First-principles data

Calculations on sulfur interstitial in the subsurface region of Pd(100) (1.6 S atoms/nm², most stable site up to 2.15 Å deep) with rev-vdW-DF2 (remark: this method missed its lab check on pure metals; a host atom moved far off its site) yield an absorption energy (S taken from gaseous H2S minus H2, negative if exothermic) of -0.31 eV and an energy relative to S on the surface of 2.25 eV. Calculations on the band of the rock of NH2 bonded to Si (mixed with the motion of the slab's own bonds; Si-N stretch of NH2 bonded to Si; 4 modes per cell) at the reacting site after the step N-H* + HfCl4 → N-HfCl3* + HCl on NH₂-terminated α-cristobalite SiO₂(101) (4.9 NH₂/nm²) (1.6 nm² cell) with HSE06-D3(BJ) (remark: such values missed their lab check in r2SCAN+rVV10; one of several forms of this termination; the product may have lower forms) yield a harmonic wavenumber (intensity-weighted mean) of 906 cm-1. Calculations on the reaction Ir(cod)(Cp)* → Ir(cyclo[CCHCHCHCH])(cod)* + H* on Ir(100) (cod: 1,5-cyclooctadiene) with r2SCAN+rVV10//rev-vdW-DF2 (remark: this method puts whole depositions too far uphill; an adsorbate's ring lies on the surface, and has nearly left its metal) yield a reaction energy (each species adsorbed separately) of -4.01 eV. With ωB97M-V/SMD//B3LYP-D4, we obtain for the first transition state in the aqueous cleavage of the B-N bond of B(NH2)2-NHB(NH2)2 (a cluster model of boron nitride) by water (3 further explicit waters, in pure water, associative path; at this point: B-O forms) a B-N Wiberg bond order (bond to the leaving group) of 1.04, an intrinsic atomic orbital charge on the central B of 0.76 e, an intrinsic atomic orbital charge on the leaving N of -0.83 e and a B-O Wiberg bond order (forming bond) of 0.19. Calculations on substitutional Si on the La site (Si_La) in A-La₂O₃ (net spin 0 μB at charge +1 and 1 μB at charge 0) with DFT-HSE06 (remark: one charge is never the lowest (negative U); depends on the cell's size; the host also self-traps holes; such energies were too low in their lab check) yield a vertical emission energy if radiative (hole capture at charge 0) of 3.66 eV. Calculations on Zn on Si's site in zinc-blende SiGe (space group F-43m) (an ordered alloy, charge 0, spin 1, about C3v symmetry) with DD-PBE0 on HSE06 geometries (remark: probably depends on the cell's size) yield a net spin on all the Ge atoms of 1.09 electrons, a net spin on all the Si atoms of 0.77 electrons and a net spin on all the Zn atoms of 0.13 electrons. With r2SCAN + T-matrix and Boltzmann transport, we obtain for an Al interstitial (Alᵢ) in zinc-blende AsIn (space group F4̄3m) (charge +3, no free-carrier scattering, 1e20 defects/cm³) (remark: this method missed its lab check on dopants that give free carriers; the defect's scattering is probably a little low; the host's gap nearly or wholly closes in this functional) a mean phonon-defect scattering rate from the force-constant change alone (0.5 THz) of 0.033 ns⁻¹, a mean phonon-defect scattering rate from the force-constant change alone (1 THz) of 3.3 ns⁻¹, a mean phonon-defect scattering rate from the force-constant change alone (1.5 THz) of 77 ns⁻¹ and a mean phonon-defect scattering rate from the force-constant change alone (2 THz) of 62 ns⁻¹. With r2SCAN with semicore states, we obtain for an In atom (bonded to 6 O at 2.05 to 2.48 Å) in amorphous In-Ga-Zn-O (In:Ga:Zn = 2:1:2) (defect-free, quenched sample 7) (remark: such values missed their lab check, which had only other elements; a learned potential made the glass) a quadrupole coupling C_Q of ¹¹⁵In of -336 MHz. With rev-vdW-DF2, we obtain for the band of the Ga-O stretch of OH bonded to Ga (one mode per cell) at the reacting site after the step O-SiH3* + H2O → O-SiH2(OH)* + H2 (earlier: SiH3(NiPr2) binds at O-H and loses NiPr2 as HNiPr2) on amorphous InGaZnO4 with 6.9 OH per nm² (1.2 nm² cell) (remark: one small patch, and a learned potential made the glass; the product may have lower forms) a mean length of the stretching bonds of 1.845 Å. With r2SCAN+rVV10, we obtain for the band of the torsion of CH3 bonded to two Rh (one mode per cell) at the reacting site after the step AlMe3 → AlMe2* + Me* on clean Rh(111) (1.0 nm² cell) (remark: not checked against measurements; the product may have lower forms) an infrared intensity (per cell, field normal to the surface) of 0.0 km/mol. Calculations on the Ga-Na pair (Ga_Mg–Na_Mg) in rock-salt MgO (charge 0, atom: O with 1 Ga at 2.00 Å, 4 Mg at 2.02 to 2.20 Å and 1 Na at 2.22 Å, 2.0 Å from the defect) with HSE06 ΔSCF on r2SCAN geometries (remark: such values missed their lab check) yield a core-level O 1s binding-energy shift (relative to the perfect crystal) of 0.06 eV. With PBEsol (partly with r2SCAN force constants) + T-matrix and Boltzmann transport, we obtain for Be on Ga's site in β-Ga2O3 (space group C2/m) (tetrahedral Ga site, charge +1, no free-carrier scattering, 1e20 defects/cm³) (remark: the same calculation in r2SCAN missed its lab check on dopants that give free carriers; the defect's scattering is probably a little low) a mean phonon-defect scattering rate (1.5 THz) of 9.4 ns⁻¹, a mean phonon-defect scattering rate (2 THz) of 50 ns⁻¹, a mean phonon-defect scattering rate (3 THz) of 74 ns⁻¹, a mean phonon-defect scattering rate (4 THz) of 84 ns⁻¹ and a mean phonon-defect scattering rate (6 THz) of 120 ns⁻¹. Calculations on the cleavage of the Si–H bond in the Si(SiH₃)₃–H cluster model of silicon by F⁻ in aqueous solution (no further explicit waters, etchant at 1 mol/L, associative path) with PBE0-D3(BJ)/SMD//B3LYP-D4 (remark: this method missed its lab check; the vibrations don't confirm a saddle; with so few waters the separated reactants lie too high, so the etchant seems too reactive) yield a Gibbs energy of the first transition state relative to the separated reactants (Si-F forms, 25 °C) of 14.0 kJ/mol. With CCSD(T)//ωB97X-D3(BJ), we obtain for the gas-phase conversion of BBr₂OCH₃ to BBr(OCH₃)₂ via protonolysis by CH₃OH with release of HBr a reaction enthalpy at 298 K of -65.2 kJ/mol. Calculations on In–As bond cleavage in In(OH)₂(H₂O)-AsH₂ (a cluster model of InAs) by OH⁻ in aqueous solution (no further explicit waters, etchant at 1 mol/L, hydrolysis) with PBE0-D3(BJ)/SMD//B3LYP-D4 (remark: this method missed its lab check; the change with temperature is unreliable; the metal has fewer neighbors than in many solids, so may react far more easily than its film; the metal may hold too few waters; with so few waters the barrier may be far off; ωB97M-V's barriers on metals are below measured ones) yield a log10 of the Eyring rate per bond in s⁻¹ (80 °C, 1 mol/L of etchant) of -2.7. With TASK, we obtain for substitutional Ga on the As site near the interface of HfO₂ on GaAs(110) (5.2 Å into the GaAs from interface 1, the upper (110) face of GaAs against HfO2, at a site bonded to 4 Ga) (remark: one site in one model; its depth differs with its charge; the same calculation in HSE06 missed its lab check) an effective correlation energy U (charge +1) of 0.25 eV. With rev-vdW-DF2, we obtain for the band of the symmetric N-C stretch of CH3 bonded to N (one mode per cell) at the reacting site before the step SiMe3* → SiMe2* + Me* (earlier: SiMe3(NMe2) dissociates at its bond to NMe2) on bare Ru(0001) (1.0 nm² cell) a mean length of the stretching bonds of 1.467 Å. With DD-RSH-CAM, we obtain for substitutional Ir on the Al site (Ir_Al) in Al₃GaP₄ (space group P4̄3m) (an ordered alloy) a distance from the Ir atom to its nearest neighbour, P (charge +2) of 2.26 Å, a displacement of the Ir atom from the lattice site (charge +2) of 0.01 Å, a distance from the Ir atom to its nearest neighbour, P (charge +1) of 2.27 Å, a displacement of the Ir atom from the lattice site (charge +1) of 0.06 Å, a distance from the Ir atom to its nearest neighbour, P (charge 0) of 2.28 Å and a displacement of the Ir atom from the lattice site (charge 0) of 0.15 Å. Calculations on the reactant complex of the gas-phase ligand exchange AlH(CH3CH(CH3)O)(CH3) + AlH3 → AlH2(CH3CH(CH3)O) + AlH2(CH3) (singlet) with PW6B95-D3(BJ)//ωB97X-D3(BJ) (remark: not checked against measurements) yield an enthalpy at 298 K relative to the separated reactants of -194.1 kJ/mol. Calculations on the Ga-O pair (Ga_In–Oᵢ) in bixbyite In₂O₃ (space group Ia3̄) (charge +1, spin 1/2, on the In site with 6 O at a mean 2.19 Å, about C1 symmetry, nucleus: In with 5 O at 2.07 to 2.20 Å, 2.96 Å from the atom with the most spin) with DD-PBE0 on HSE06 geometries yield a quadrupole coupling eQVzz/h of ¹¹⁵In of -141 MHz and a net spin on the atom (in its Voronoi cell) of 0.003 electrons. Calculations on the Zr-H pair (Zr_Al–Hᵢ) in α-Al₂O₃ (space group R3̄c) (charge +1, spin 1/2, about C1 symmetry, nucleus: Zr with 1 H at 1.93 Å and 6 O at 1.99 to 2.14 Å, part of the defect, 1.93 Å from the atom with the most spin) with PBEsol on HSE06 geometries (remark: this charge is never the stable one) yield a quadrupole coupling eQVzz/h of ⁹¹Zr of -3.41 MHz and a net spin on the atom (in its Voronoi cell) of 0.124 electrons. Calculations on the reaction Al(CH2CHCH2)I* → AlI* + CH2CHCH2* on Al-terminated Ni2Al3(10-11) with r2SCAN+rVV10//rev-vdW-DF2 (remark: this method puts whole depositions too far uphill) yield a reaction energy (each species adsorbed separately) of -0.18 eV. With r2SCAN ΔSCF, we obtain for an added O atom (bonded to 1 Al at 1.85 Å, 1 Hf at 2.02 Å and 2 Ti at 2.22 to 2.36 Å; 1.2 Å outside the electrode's outer plane) at interstitial O (1.2 Å outside the electrode's outer plane) in a stack of amorphous HfO₂ layer between (001)-oriented Ti₃AlC electrodes (remark: atoms' shifts narrowly missed their lab check; one small model of the interface; includes a wider rearrangement of the stack; the stack's own moments are left out; the oxide's binding energies are probably too high) a core-level O 1s binding energy (from the Fermi level, calibrated to one measured line) of 530.98 eV. With rev-vdW-DF2, we obtain for N-terminated ε-TaN(101̄1) with one Ta atom 0.9 Å below the surface replaced by In (In relaxes off the site) (remark: this method missed its lab check on pure metals; a host atom moved far off its site) a substitution energy (In taken from gaseous InH3 minus 3/2 H2, Ta returned to solid Ta) of -0.07 eV and a segregation energy (from the like site 3.3 Å deep, negative if this site is favored) of -2.37 eV. Calculations on Si₃H₈* → SiH₃SiH₂* + SiH₃* on the Ni/Si-terminated NiSi(111) surface with 0.6 iPr-dad nm⁻² preadsorbed (1.54 nm² cell, iPr-dad: 1,4-diisopropyl-1,4-diazabutadiene) with RPBE//rev-vdW-DF2 (remark: a lower path, on which other bonds change too, may exist; the clean surface's value is doubtful; the clean surface's cell may differ in width) yield an energy of the transition state less that on the clean surface, both relative to the gas of 0.07 eV. Calculations on N-decorated O vacancy near the interface of amorphous SiO₂ on amorphous InGaZnO₄ (interface model 2) (0.5 Å into the amorphous SiO2 from interface 2) with DFT-HSE06 (remark: one site in one model; this method missed its lab check) yield an isotropic N-14 hyperfine coupling of the atom with the most spin (charge state +4) of 30.6 MHz. With DFT-r2SCAN, we obtain for aluminum and phosphorus co-doped HfO₂, monoclinic P21/c polymorph, 9.38% and 9.38% of cation sites respectively (stress-free, one quasi-random Hf26Al3P3O64 cell) (remark: not checked against measurements) a shortest edge of the pseudocubic cell of 5.056 Å, a middle edge of the pseudocubic cell of 5.174 Å and a longest edge of the pseudocubic cell of 5.345 Å. With DFT-r2SCAN, we obtain for Bi-segregated Cu(111)/wz-AlN(0001̄) coincidence interface, N-terminated (one solute atom per 0.72 nm², matched at 13:9 surface cells, rotated by 13.9°, AlN strained by -2.2% and -2.2%) (remark: this method missed its lab check; an idealized interface, with no sites tried inside the AlN; the cell's two interfaces act on each other across the thin layer; may depend strongly on the coverage; the fracture surfaces are metastable; the conductor would break within itself first; includes a transfer of charge that parted faces wouldn't have) a Rice-Wang change in the work of separation per solute atom (negative if embrittling) (solute on the AlN fracture surface) of -3.45 eV and a change in the work of separation per area (solute on the AlN fracture surface) of -0.77 J/m². With DFT-r2SCAN, we obtain for an O atom (bonded to 4 Zn; 3.58 Å from the defect) at interstitial H (charge +1; as a hydroxyl; nearest metals Zn at 2.4 Å, Zn at 2.4 Å, Zn at 2.5 Å, Zn at 2.5 Å and In at 3.0 Å) in amorphous InZnO_x (In/Zn = 1/3) (remark: such values missed their lab check; a learned potential made the glass; includes a lasting rearrangement of the glass) a quadrupole coupling C_Q of ¹⁷O of -1.49 MHz and a field-gradient asymmetry η of 0.47. With B3LYP-D4/C-PCM, we obtain for the wet-etch step in which H₃PO₄ in water breaks the In-O bond of the In₂O₃ cluster model In(OH)₂(H₂O)-OIn(OH)₂(H₂O) (3 further explicit waters, etchant at 1 mol/L, a path on which the metal first binds the new group) (remark: this method missed its lab check; the metal has fewer neighbors than in many solids, so may react far more easily than its film; the metal may hold too few waters; ωB97M-V's barriers on metals are below measured ones; forms with a further bridge, which can be much lower, were left out) a Gibbs energy rise at 25 °C (between the two points that set ωB97M-V's barrier) of 52.9 kJ/mol. Calculations on the Y-Zr pair (Y_Hf–Zr_Hf) in ferroelectric orthorhombic HfO₂ (charge 0, spin 1/2, about C1 symmetry, nucleus: Hf with 7 O at 2.02 to 2.22 Å, 2.2 Å from the atom with the most spin) with DD-PBE0 on HSE06 geometries (remark: the electron may be partly the host's own; the isotropic part lacks core polarization) yield an isotropic ¹⁷⁷Hf hyperfine coupling a of -21.5 MHz and an axial ¹⁷⁷Hf hyperfine coupling b (A∥ = a + 2b) of -0.73 MHz. Calculations on a single Ti adatom on one-layer MoTe₂ with r2SCAN+rVV10 (remark: this method missed its lab check on metal adatoms) yield an adsorption energy from the free atom (negative if bound) of -1.816 eV.